| Formula | Symmetry | Functional | Result |
|---|---|---|---|
| P-4m2 AlInP2(100) [zincblende (110)] on Pnma SrZrO3(001) | - | r2SCAN+rVV10 with HSE06 band edges | VBM of AlInP2 relative to SrZrO3 3.21 eV; CBM of AlInP2 relative to SrZrO3 0.0959 eV |
| La4SnSb2 | I-42d | DFT (r2SCAN) | first-step mass gain due to Al uptake 2.0 % |